First-principles data

At the HSE06 on r2SCAN geometries level, an O atom (bonded to 1 In, 1 Ga and 2 Zn; 3.21 Å from the defect) at an O vacancy holding one H (charge -1; as H on metal; the missing O was bonded to 1 In and 2 Ga; nearest metals Ga at 1.5 Å, Zn at 1.6 Å, Zn at 2.3 Å, Ga at 2.5 Å and Ga at 3.0 Å) in InGaZnO4 (amorphous) (remark: such values missed their lab check; a learned potential made the glass; metals trap two of the electrons, and in HSE06 such forms are almost never as stable as charge +1) shows a ¹⁷O C_Q of -1.78 MHz.